According to PBEsol ΔSCF on r2SCAN geometries, the Al_{Ga}–Li_{Ga} pair in wurtzite gallium nitride [P6_3mc, no. 186] (charge -2, atom: Li with 4 N at 2.03 to 2.05 Å, part of the defect) (remark: such values missed their lab check, which had only other elements) has a Li 1s core-level binding energy shift relative to substitutional Li on the Ga site in charge state -2 of 0.08 eV.
At the PBEsol ΔSCF on r2SCAN geometries level, the C_{O}–Li_{i} pair in beta-gallium oxide [C2/m, no. 12] (charge +1, on the O site with 3 Ga at 1.84 to 1.94 Å, atom: Li with 3 O at 1.75 to 1.87 Å and 4 Ga at 2.42 to 2.56 Å, part of the defect) (remark: such values missed their lab check, which had only other elements) shows a Li 1s core-level binding energy shift relative to substitutional Li on the Ga site in charge state -2 of 2.17 eV.
According to r2SCAN ΔSCF, B on Ge's site next to interstitial Li in diamond-cubic Ge [Fd-3m] (at the measured lattice, charge 0, atom: Li with 1 B at 2.29 Å and 9 Ge at 2.53 to 2.91 Å, part of the defect) (remark: such values missed their lab check, which had only other elements; one k-point can split like atoms by about 0.3 eV) has a ΔE_B(Li 1s) relative to Li_i (q = +1) of -0.48 eV, a Li 1s initial-state CLS vs. Li_i (q = +1) of -0.49 eV and a final-state contribution to the Li 1s core-level shift relative to interstitial Li in charge state +1 of 0.01 eV.
At the PBEsol ΔSCF on r2SCAN geometries level, the Si_{Hf}–Li_{i} pair in monoclinic hafnium oxide [P2_1/c, no. 14] (charge -1, atom: Li with 5 O at 1.95 to 2.23 Å, 1 Si at 2.21 Å and 4 Hf at 2.65 to 2.81 Å, part of the defect) (remark: such values missed their lab check, which had only other elements) shows a Li 1s core-level binding energy shift relative to substitutional Li on the Hf site in charge state -3 of -0.70 eV.